Computed values

Q: What does DFT (PBEsol) give for Ca2ScMoO6 (#12)?
A: The reflectivity R(λ = 589 nm) is 13.69 %, the index of refraction at 589 nm is 2.174, the optical extinction coefficient at a wavelength of 589 nm is 0.016 and the index of refraction at 193 nm is 2.131.

Task: estimate the r2SCAN meta-GGA result for Pb4GeS5 (I4) (-1.6% biaxial strain in the (001) plane).
Answer: median photon energy of the optical transitions 3.217 eV, elastic strain energy 6.363 meV per atom and direction-averaged in-plane stress σ_ip (positive for tension) -2.436 GPa

Task: estimate the r2SCAN meta-GGA result for CaIn2GeCl6 (#146).
Answer: directionally averaged hole effective mass (harmonic mean) 1.964 m₀

Q: What does LAK give for ordered Ta0.5Nb0.5Al3 (#65)?
A: The calculated band gap is 0.0 eV.

Task: estimate the DFT (PBEsol) result for K2AcBiSe4 (#10) (remark: doubtful).
Answer: electron effective mass m* 0.29 m₀

Task: estimate the r²SCAN0 result for Ba2CuSi2O7 (#113).
Answer: maximum site-projected spin moment 0.822 μ_B

Task: estimate the DFT (PBEsol) result for GdInSe2 (R-3m).
Answer: isotropic shear modulus μ (Hill approximation) 23.84 GPa, E_VRH 59.88 GPa, elastic constant C11 69.94 GPa, elastic constant C12 18.99 GPa, elastic constant C13 28.93 GPa and elastic constant C33 76.60 GPa

Task: estimate the rev-vdW-DF2 result for ordered HfS1.5Te0.5 (#12).
Answer: DOS near E_F (about ±0.4 eV) 0.165 states/eV per atom

Task: estimate the MACE-MPA-0 (machine-learned potential) result for Ca2Sc3Se6 (#12) (constrained to the Ca2Sc3S6 lattice).
Answer: bulk elastic modulus 83 GPa

Q: What does r2SCAN meta-GGA give for MnFeCo2Ni4 (#25) (-1.5% biaxial strain parallel to (001))?
A: The total magnetic moment per atom is 1.6 μ_B/atom.

Q: What does DFT (PBEsol) give for MoCr4Al (#216) (ε_[110] = +0.75%, uniaxial)?
A: The calculated band gap is 0.0 eV.

Task: estimate the vdW-DF-C09 result for CdRhBr6 (R-3).
Answer: average volume per atom 25 Å3/atom

Task: estimate the HSE06 hybrid DFT result for Sr2LuBiO6 (#12) (+1.6% biaxial strain parallel to (010)).
Answer: calculated lowest direct band-gap energy E_dir 3.761 eV, elastic strain energy 5.817 meV per atom and direction-averaged in-plane stress σ_ip (positive for tension) 4.183 GPa

Q: What does GFN1-xTB (tight binding) give for Pd7Pb (#225) (remark: without LO-TO splitting)?
A: The highest phonon wavenumber at q = 0 (without LO–TO splitting) is 190 cm-1.

Task: estimate the r2SCAN meta-GGA result for Hf3Al (#223).
Answer: ΔE_f -0.2 eV/atom

Q: What does MS1 give for SnGe8Si3 (#156) (remark: doubtful: it includes the strain energy of another functional's geometry)?
A: The ΔE_f is 0.1 eV/atom.

Task: estimate the DFT-LDA result for Ca2AuO2Cl (#166).
Answer: ε(0) 9

Q: What does rVV10 give for Si6H22N2O6P2 (#14)?
A: The lowest ω_opt(Γ) (< 0 if imaginary) is 29.53 cm-1.

Task: estimate the BEEF-vdW result for Rb2NbI6 (#225).
Answer: ΔE_f -1.1 eV/atom

Q: What does DFT-LDA give for CsGeO6I (P312) (remark: doubtful)?
A: The directionally averaged hole effective mass (harmonic mean) is 1.981 m₀.

Task: estimate the DFT-LDA result for PtSi2 (#58).
Answer: DOS near E_F (about ±0.2 eV) 0.343 states/eV per atom

Q: What does MACE-MPA-0 (machine-learned potential) give for TaW2Ti4Cu2 (#12)?
A: The bulk elastic modulus is 150 GPa.

Task: estimate the EAM (force field) result for Co2Fe5Ni5 (#12) (remark: doubtful: it relaxed to a cell whose proportions differ from the given one's by over 8%).
Answer: isotropic shear modulus μ (Hill approximation) 51.79 GPa, E_VRH 138.9 GPa, Poisson's ratio (Voigt–Reuss–Hill average) 0.342, longitudinal sound speed in the polycrystalline material 5.035 km/s, transverse elastic wave velocity in the polycrystal 2.470 km/s and elastic-constant Debye temperature T_D 368.5 K

Q: What does DD-RSH-CAM give for anti-B-sesquioxide-type Mg3N2 (C2/m)?
A: The calculated band gap is 3.0 eV.
Experiment gives Mg3N2 (anti-bixbyite, Ia-3) a band gap of 2.8 eV.